First-principles data

HSE06+SOC predicts that Si<sub>1−x</sub>Ge<sub>x</sub> (x = 0.875)/ZnSe, (110) orientation, at the in-plane lattice constant of Ge (remark: this method failed a lab check: barrier for electrons) has a conduction-band edge of ZnSe above that of Si<sub>0.125</sub>Ge<sub>0.875</sub> of 0.062 eV. r2SCAN+rVV10 with HSE06 band edges gives a monoclinic Cu<sub>6</sub>Sn<sub>5</sub>(100)/cubic ZnAl<sub>2</sub>S<sub>4</sub>(110) stack (remark: this method failed a lab check: a barrier's change between two metals on one substrate) a Schottky barrier to the conduction band of 1.18 eV and a Schottky barrier to the valence band of 2.23 eV. dielectric-dependent PBE0 predicts that the 4H-SiC–In<sub>0.7</sub>Ti<sub>0.3</sub>O<sub>1.65</sub> interface (remark: a learned potential made the glass) has a computed gate dielectric bandgap of 3.632 eV. r2SCAN predicts that boron replacing germanium at the interface between NiGe(010) and Ge(001) (1.55 x 10^14 cm^-2) (remark: an idealized interface; this method failed its lab check) has a dopant energy on the Ge sublattice deep inside NiGe, relative to the primary interface site of 0.74 eV. r2SCAN+rVV10 gives a tetragonal Ni<sub>3</sub>P(110)/cubic GaP(110) stack a closest atomic contact across the interface of 2.16 Å and an interfacial dipole energy of 0.06 eV. r2SCAN+rVV10 gives the HfO<sub>2</sub>(101) (tetragonal zirconia structure)/V(110) interface an equilibrium interface separation d<sub>eq</sub> of 1.30 Å. r2SCAN with hybrid band edges predicts that amorphous B0.7Ge0.3O1.65 on GaN (remark: a learned potential made the glass; this method failed a lab check: barrier for electrons) has a conduction-edge offset (B<sub>0.7</sub>Ge<sub>0.3</sub>O<sub>1.65</sub> minus GaN) of 2.947 eV. r2SCAN with HSE06 band edges gives a film of V on AlSb(001) (remark: this method failed a lab check: a barrier's change between two contacts on one III–V crystal; this method failed a lab check: a barrier's change between two nitrides or other such compounds on Si or Ge) a Schottky barrier to the conduction band of 1.00 eV and a Schottky barrier to the valence band of 0.57 eV. r2SCAN+rVV10 gives a tetragonal LaOF(101)/monolayer MoTe<sub>2</sub> stack (remark: this method missed its lab check) a film-normal component of the film material's bulk static dielectric tensor of 13.5 and a bulk ε<sub>∞</sub> of the film material along the surface normal of 3.42. r2SCAN+rVV10 predicts that an orthorhombic ZrSi<sub>2</sub>(010)/cubic YPd<sub>3</sub>(100) stack has a W<sub>sep</sub> of 4.50 J m-2, a closest atomic contact across the interface of 2.36 Å and a ΔΦ (ZrSi<sub>2</sub> relative to YPd<sub>3</sub>) of 0.61 eV. r2SCAN+rVV10 with HSE06 band edges gives the CaWO<sub>4</sub>(001) (scheelite structure)/Cu(111) interface a Schottky barrier to the conduction band of 1.26 eV. r2SCAN predicts that a film of Y<sub>3</sub>Ge<sub>5</sub> on ZnTe(110) has a γ<sub>int</sub> of -0.13 J m-2.